Simulation summary

At the strained cells' levels (r2SCAN, without spin-orbit coupling) level, BeCu2GeS4 [I-4, tetragonal] (temperature: 600, bands: hse06, carriers: holes, doping: 19) shows a deformation potential constant for holes of 1.2 eV. At the strained cells' levels (r2SCAN, without spin-orbit coupling) level, PbSb2Te4 [R-3m, rhombohedral] shows a deformation potential constant for holes of 5.0 eV. At the strained cells' levels (r2SCAN, without spin-orbit coupling) level, BiGeTe3 [P-31m] shows a deformation potential constant for holes of 4.1 eV. According to strained cells' levels (r2SCAN, without spin-orbit coupling), rock-salt ScN [Fm-3m] has a deformation potential constant for holes of 3.1 eV. At the strained cells' levels (r2SCAN, without spin-orbit coupling) level, ZnCu2SiSe3S [P1, triclinic] (temperature: 900, bands: hse06, carriers: holes, doping: 19) shows a deformation potential constant for holes of 1.6 eV. According to strained cells' levels (r2SCAN, without spin-orbit coupling), In2TeS2 [I41md, tetragonal] has a deformation potential constant for holes of 0.6 eV. According to strained cells' levels (r2SCAN, without spin-orbit coupling), InScS3 [Fddd, orthorhombic] (temperature: 600, bands: hse06, carriers: holes, doping: 19) has a deformation potential constant for holes of 1.1 eV. According to strained cells' levels (r2SCAN, without spin-orbit coupling), AlHg2CuS4 [I-4, tetragonal] (temperature: 600, bands: hse06, carriers: holes, doping: 19) has a deformation potential constant for holes of 1.1 eV. According to strained cells' levels (r2SCAN, without spin-orbit coupling), AlZn2AgTe4 [I-42m, tetragonal] has a deformation potential constant for holes of 1.8 eV. At the strained cells' levels (r2SCAN, without spin-orbit coupling) level, chalcopyrite-type ZnSiP2 shows a deformation potential constant for holes of 1.7 eV. According to strained cells' levels (r2SCAN, without spin-orbit coupling), ilmenite-type CuVO3 [R-3] has a deformation potential constant for holes of 1.9 eV. According to strained cells' levels (r2SCAN, without spin-orbit coupling), CuPN2 [I-42d] has a deformation potential constant for holes of 1.0 eV. At the strained cells' levels (r2SCAN, without spin-orbit coupling) level, LaAgOS [P4/nmm] (temperature: 900, bands: hse06, carriers: holes, doping: 19) shows a deformation potential constant for holes of 1.4 eV. According to strained cells' levels (r2SCAN, without spin-orbit coupling), In4Te3 [Pnnm, orthorhombic] has a deformation potential constant for holes of 2.6 eV. According to strained cells' levels (r2SCAN, without spin-orbit coupling), petzite (AuAg3Te2) has a deformation potential constant for holes of 2.8 eV. At the strained cells' levels (r2SCAN, without spin-orbit coupling) level, CaI2 [P-3m1] shows a deformation potential constant for holes of 1.7 eV. According to strained cells' levels (r2SCAN, without spin-orbit coupling), C [Immm, orthorhombic] has a deformation potential constant for holes of 1.3 eV. At the strained cells' levels (r2SCAN, without spin-orbit coupling) level, Cu2MgGeTe4 [I-42m] (temperature: 900, bands: hse06, carriers: holes, doping: 19) shows a deformation potential constant for holes of 1.6 eV. According to strained cells' levels (r2SCAN, without spin-orbit coupling), K3SbSe3 [P213, cubic] has a deformation potential constant for holes of 1.0 eV. At the strained cells' levels (r2SCAN, without spin-orbit coupling) level, ordered MoTe0.5Se1.5 [P3m1, trigonal] shows a deformation potential constant for holes of 3.5 eV. According to strained cells' levels (r2SCAN, without spin-orbit coupling), ZnMg2S3 [Cc, monoclinic] has a deformation potential constant for holes of 1.9 eV.